First-principles data

When AlSc₂Se (R3m) is calculated with PET-MAD-S 1.6 (machine-learned potential), the heat of formation is -0.97 eV/atom.